Calculated properties

[DFT-r2SCAN] Ca2La3NpN6 (P-1): states at the Fermi level per eV per atom of its element (Ca 3d) = 0.002, states at the Fermi level per eV per atom of its element (La 5d) = 0.005, states at the Fermi level per eV per atom of its element (La 4f) = 0.001, states at the Fermi level per eV per atom of its element (Np 6d) = 0.002, states at the Fermi level per eV per atom of its element (Np 5f) = 0.054, states at the Fermi level per eV per atom of its element (N 2p) = 0.002
[r2SCAN+rVV10] RbKCo2Se4 (C2): mean Bader basin volume (Rb) = 27.0 Å³, mean Bader basin volume (K) = 22.1 Å³, mean Bader basin volume (Co) = 12.9 Å³, mean Bader basin volume (Se) = 35.1 Å³
[DFT-r2SCAN] CaPtGe2 (Cmcm): mean Bader basin volume (Ca) = 13.5 Å³, mean Bader basin volume (Pt) = 24.8 Å³, mean Bader basin volume (Ge) = 20.2 Å³
[r2SCAN+U shifted to the HSE06 gap] CsCoInF6 (Imma): refractive index at 589 nm (along a) = 1.51, refractive index at 589 nm (along b) = 1.49, refractive index at 589 nm (along c) = 1.50
[DFT-r2SCAN] VO2F (P2_12_12_1): mean Bader charge (V) = 2.38 e, mean Bader charge (O) = -0.89 e, mean Bader charge (F) = -0.60 e
[DFT-r2SCAN] BaMgF4 (Cmc2_1): shear modulus = 34.0 GPa, Young's modulus = 86.0 GPa, Poisson ratio = 0.26, density = 4.54 g/cm³, hydrostatic bulk modulus = 57.3 GPa, universal anisotropy index = 0.69 [experimental value: shear modulus = 33.18 GPa (orthorhombic, 293 K, Hill average of measured single-crystal constants, ultrasonic pulse), Poisson's ratio = 0.269 (orthorhombic, 293 K, Hill average of single-crystal constants, ultrasonic pulse), density = 4.539 g/cm³ (orthorhombic, 293 K, X-ray density), bulk modulus = 60.65 GPa (orthorhombic, 293 K, adiabatic, Hill average of single-crystal constants, ultrasonic pulse)]
[DFT-r2SCAN] La2MgRuO6 (R-3): nearest neighbours (Ru–O) = 1.99 Å, nearest neighbours (Mg–O) = 2.04 Å, nearest neighbours (La–O) = 2.41 Å
[DFT-r2SCAN] Ce8MnS17 (C2/m): mean Bader basin volume (Ce) = 18.2 Å³, mean Bader basin volume (Mn) = 9.8 Å³, mean Bader basin volume (S) = 25.6 Å³